compound; case; theory; remark; result
polar orthorhombic (space group No. 29) ZrO2 co-substituted with La (6.25% of cation sites) and Y (6.25% of cation sites) plus compensating O-site vacancies (3.12% of O sites); no applied stress, random alloy modelled by one Zr28La2Y2O62 SQS, single-domain, axis convention: 1 the longest axis, 3 parallel to P on the fluorite-referenced branch; HSE; "not checked against measurements; the polar phase is strongly distorted"; "31 component of the piezoelectric strain tensor d 3.4 pm/V; 32 component of the piezoelectric strain tensor d -3.6 pm/V; 15 component of the piezoelectric strain tensor d 1.2 pm/V; 24 component of the piezoelectric strain tensor d 15.1 pm/V"
wurtzite-type Al0.67Sc0.33N with calcium substituted on 8.33% and hafnium on 8.33% of the cation sites; zero stress, single Al24Sc16Hf4Ca4N48 SQS, monodomain state; r²SCAN; "the same calculation in r2SCAN+rVV10 missed its lab check; uncertain, as one strain is very soft"; "31 component of the piezoelectric strain tensor d -16.4 pm/V; 15 component of the piezoelectric strain tensor d -2.0 pm/V"
polar orthorhombic (Pca21) Hf0.5Zr0.5O2 with Gd on 12.5% of the cation sites, Ce on 6.25% of the cation sites and compensating vacancies on 3.12% of the O sites; stress-free, one quasi-random Hf13Zr13Gd4Ce2O62 cell, single domain, axis 1 the long one and 3 along the polarization as counted from fluorite; r²SCAN; "not checked against measurements; the polar phase is strongly distorted; a more distorted form of the stress-free polar phase is lower"; "31 component of the piezoelectric strain tensor d 6.7 pm/V; 32 component of the piezoelectric strain tensor d -1.9 pm/V; 15 component of the piezoelectric strain tensor d 1.6 pm/V; 24 component of the piezoelectric strain tensor d 16.6 pm/V"
polar orthorhombic (Pca21) Hf0.5Zr0.5O2 with Lu on 12.5% of the cation sites and compensating vacancies on 3.12% of the O sites; stress-free, one quasi-random Hf14Zr14Lu4O62 cell, single domain, axis 1 the long one and 3 along the polarization as counted from fluorite; r²SCAN; not checked against measurements; "31 component of the piezoelectric strain tensor d 1.4 pm/V; 32 component of the piezoelectric strain tensor d -3.2 pm/V; 15 component of the piezoelectric strain tensor d 2.9 pm/V; 24 component of the piezoelectric strain tensor d 9.9 pm/V"